Computed values

[r²SCAN] Zr2TiPt9 [P4/mmm]: elastic constant C11 = 367 GPa, elastic constant C12 = 187 GPa, elastic constant C13 = 187 GPa, elastic constant C33 = 366 GPa, elastic constant C44 = 134 GPa, elastic constant C66 = 135 GPa
[r²SCAN] Al2 N1 O1 Y6 [Fm-3m, no. 225]: elastic constant C11 = 182 GPa, elastic constant C12 = 45.6 GPa, elastic constant C44 = 64.0 GPa
[r²SCAN] Al2 Cu1 Ni1 Rh2 Ti2 [P-4m2, no. 115]: elastic constant C11 = 301 GPa, elastic constant C12 = 92.2 GPa, elastic constant C13 = 163 GPa, elastic constant C33 = 231 GPa, elastic constant C44 = 108 GPa, elastic constant C66 = 36.4 GPa
[r²SCAN] Ge2 Y2 Zn1 [C2/m, no. 12]: elastic constant C11 = 141 GPa, elastic constant C12 = 54.8 GPa, elastic constant C13 = 33.2 GPa, elastic constant C22 = 151 GPa, elastic constant C23 = 57.4 GPa, elastic constant C33 = 166 GPa
[r²SCAN] In6Ga2Bi [C2/m]: elastic constant C44 = 13.4 GPa, elastic constant C55 = 5.0 GPa, elastic constant C66 = -0.1 GPa, elastic constant C15 = 0.0 GPa, elastic constant C25 = -1.4 GPa, elastic constant C35 = -1.6 GPa
[r²SCAN] Hf1 Nb1 Zn1 [Amm2, no. 38]: elastic constant C44 = 1.5 GPa, elastic constant C55 = 80.5 GPa, elastic constant C66 = 72.8 GPa
[r²SCAN] SmRhIn2 [Cmcm]: elastic constant C11 = 136 GPa, elastic constant C12 = 67.6 GPa, elastic constant C13 = 94.3 GPa, elastic constant C22 = 131 GPa, elastic constant C23 = 73.0 GPa, elastic constant C33 = 109 GPa
[r2SCAN+U] La1 Mn5 O15 Sr4 [C2/m, no. 12]: elastic constant C44 = 117 GPa, elastic constant C55 = 123 GPa, elastic constant C66 = 125 GPa, elastic constant C15 = 2.8 GPa, elastic constant C25 = -6.5 GPa, elastic constant C35 = -8.9 GPa
[r2SCAN+rVV10] In1 Mg1 Te3 Y1 [Cmcm, no. 63] (remark: elastically unstable): elastic constant C11 = 58.7 GPa, elastic constant C12 = 20.5 GPa, elastic constant C13 = 15.6 GPa, elastic constant C22 = 35.5 GPa, elastic constant C23 = 11.2 GPa, elastic constant C33 = 60.7 GPa
[r2SCAN+U+rVV10] Cl6 Rb2 W1 [C2/m, no. 12]: elastic constant C11 = 32.6 GPa, elastic constant C12 = 13.7 GPa, elastic constant C13 = 10.5 GPa, elastic constant C22 = 34.2 GPa, elastic constant C23 = 9.0 GPa, elastic constant C33 = 36.5 GPa
[r²SCAN] Al3 Mg1 Ni1 [Pnma, no. 62]: elastic constant C44 = 35.5 GPa, elastic constant C55 = 29.3 GPa, elastic constant C66 = 64.5 GPa
[r²SCAN] Pt1 Ta8 [Fmmm, no. 69]: elastic constant C11 = 295 GPa, elastic constant C12 = 174 GPa, elastic constant C13 = 161 GPa, elastic constant C22 = 283 GPa, elastic constant C23 = 185 GPa, elastic constant C33 = 334 GPa
[r²SCAN] Ga4 Rh2 Sc3 [C2/m, no. 12]: elastic constant C46 = -9.3 GPa
[r²SCAN] MgZnAl6 [Amm2]: elastic constant C11 = 118 GPa, elastic constant C12 = 63.8 GPa, elastic constant C13 = 66.3 GPa, elastic constant C22 = 119 GPa, elastic constant C23 = 55.4 GPa, elastic constant C33 = 118 GPa
[r2SCAN+U] Al1 F6 V1 [R-3, no. 148]: elastic constant C15 = -7.6 GPa
[r2SCAN+rVV10] Au1 Bi1 [P63/mmc, no. 194]: elastic constant C11 = 108 GPa, elastic constant C12 = 89.4 GPa, elastic constant C13 = 67.5 GPa, elastic constant C33 = 159 GPa, elastic constant C44 = 24.1 GPa
[r²SCAN] NiPd3Si4 [P21/m]: elastic constant C44 = 85.9 GPa, elastic constant C55 = 108 GPa, elastic constant C66 = 89.1 GPa, elastic constant C15 = -2.3 GPa, elastic constant C25 = -2.7 GPa, elastic constant C35 = -1.1 GPa
[r2SCAN+rVV10] Ba1 La2 S4 [Cmcm, no. 63]: elastic constant C11 = 110 GPa, elastic constant C12 = 42.6 GPa, elastic constant C13 = 35.0 GPa, elastic constant C22 = 88.6 GPa, elastic constant C23 = 49.2 GPa, elastic constant C33 = 78.5 GPa
[r²SCAN] Ga1 In3 Mg2 [Pmm2, no. 25] (remark: elastically unstable): elastic constant C44 = 17.5 GPa, elastic constant C55 = -4.2 GPa, elastic constant C66 = 17.3 GPa
[r2SCAN+U] Mg1 Ni1 O7 P2 [P-1, no. 2]: elastic constant C44 = 54.3 GPa, elastic constant C55 = 73.1 GPa, elastic constant C66 = 80.7 GPa, elastic constant C14 = 0.2 GPa, elastic constant C15 = 30.3 GPa, elastic constant C16 = -9.8 GPa
[r²SCAN] HoNiAl2 [Cmcm]: elastic constant C44 = 70.5 GPa, elastic constant C55 = 108 GPa, elastic constant C66 = 58.9 GPa
[r2SCAN+rVV10] C2H6N4O4PRb [Fdd2, no. 43]: elastic constant C11 = 47.2 GPa, elastic constant C12 = 22.0 GPa, elastic constant C13 = 24.4 GPa, elastic constant C22 = 66.2 GPa, elastic constant C23 = 17.7 GPa, elastic constant C33 = 39.7 GPa
[r²SCAN] W2Co3Ir3 [Pm]: elastic constant C46 = -3.6 GPa
[r²SCAN] Ca3 Ga2 P4 [C2/c, no. 15]: elastic constant C44 = 30.9 GPa, elastic constant C55 = 38.1 GPa, elastic constant C66 = 41.1 GPa, elastic constant C15 = -1.5 GPa, elastic constant C25 = -1.6 GPa, elastic constant C35 = -10.7 GPa